Crystal	Space group	System	Method	Remark	Result
ordered In₀.₇₅Ga₀.₂₅P₀.₇₅Sb₀.₂₅	Amm2	-	M08-HX	-	computed E_gap 2.94 eV
ordered BeZnS₀.₅Te₁.₅	R3m	sheared by +2.25% between the [112̄0] and [0001] axes	revM11	-	computed E_gap 6.83 eV
ordered Ga₀.₈₇₅Al₀.₁₂₅Te₀.₂₅Se₀.₇₅	P3m1	-	r²SCAN0	-	computed E_gap 2.42 eV
NbTi₃C₂N₂	R3̄m	-	DFT (r2SCAN)	-	DOS within ~0.2 eV of EF 0.362 states/eV per atom
epsilon-dititanium nitride	-	-	DFT (r2SCAN)	-	DOS within ~0.2 eV of EF 0.458 states/eV per atom
MoZrHfS₆	P312	-	rev-vdW-DF2	doubtful: a missing or small moment may come from starting with too little spin, or none	DOS within ~0.4 eV of EF 0.613 states/eV per atom
ordered Rb₂Zr₀.₅Ti₀.₅Bi₂	I222	-	DFT (PBEsol)	-	K0 16 GPa
MoTaCN	P3m1	ordered P3m1 structure with 12% unlike-atom pairs	DFT (r2SCAN)	-	volume per atom 10.7 Å^3/atom
In₅Ni₂Zr	I4/mmm	+1% equibiaxial strain in (001)	DFT (r2SCAN)	-	volume per atom 18.9 Å^3/atom
Pt₂VHfSe₈	P2/m	ferromagnetic configuration	r²SCAN+D3(BJ)	-	net magnetization 0.10 μB/atom
C5N4	R3c	at 1 GPa	DD-r²SCANH	-	computed minimum vertical band gap 9.610 eV
BiSnCaBaO₆	F4̄3m	-	MACE-MPA-0 (machine-learned potential)	-	frequency of the lowest Γ-point optical mode (negative values denote imaginary frequencies) -204.2 cm⁻¹
ordered Mg₀.₂₅Cd₀.₂₅Zn₀.₅O	R3m	-	DFT (PBEsol)	-	Debye temperature ΘD from the average sound velocity 350.7 K
Ga₂Au₃Ni₃	Pmmm	-	MACE-MPA-0 (machine-learned potential)	-	VRH shear modulus G 41.95 GPa; VRH Young's modulus 114.7 GPa; isotropic Poisson ratio (VRH) 0.367; polycrystalline longitudinal sound velocity 3.903 km/s; aggregate shear-wave velocity VS 1.791 km/s; Debye temperature ΘD from the average sound velocity 247.1 K
AuCa₂O₂Cl	R3̄m	-	DFT (r2SCAN)	-	electron effective mass 0.57 m_0
ScTi₂N	R3̄m	using the Ti₂GaN cell parameters	MACE-MPA-0 (machine-learned potential)	-	K0 224 GPa
ordered Hg₀.₅Zn₀.₅Te	P6₃mc	-	DFT-LDA	-	formation energy from the elements -0.26 eV/atom
TbNaO₂	I4₁/amd	-	DFT (PBEsol)	-	formation energy from the elements -2.82 eV/atom
RuPt2Ni2Ga5	P4mm	at 2 GPa	DFT (r2SCAN)	-	volumetric strain -1.032 %
PdCo₅	P4/mmm	+3% equibiaxial strain in (110)	DFT-LDA	-	net magnetization 1.41 μB/atom
Cu₄Pt₅Rh	P4/mmm	-	DFT (PBEsol)	without LO-TO splitting	maximum zone-center phonon frequency (no LO-TO splitting) 238 cm⁻¹
HfAgScS₄	Imma	-	PET-MAD-S 1.6 (machine-learned potential)	-	frequency of the lowest Γ-point optical mode (negative values denote imaginary frequencies) 58.58 cm⁻¹
GaTi₃Zr₃Hf	P3m1	-	DFT (PBEsol)	-	DOS within ~0.4 eV of EF 1.068 states/eV per atom
ZnKP	P6̄m2	using the RbZnP cell parameters	hybrid DFT (HSE06)	-	mean nearest-neighbour (NN) spacing 2.787 angstrom; average nearest-neighbor distance at the 12-coordinate K site 3.616 angstrom